Simulation summary

Hg$_2$BeTe$_3$ (#9), gap: HSE06, wavelength: 225, period: 100, width: 30, height: 150 by r2SCAN with the gap of HSE06, with independent particles => n (film, λ = 225 nm) 2.40, extinction coefficient k of the film at 225 nm 1.81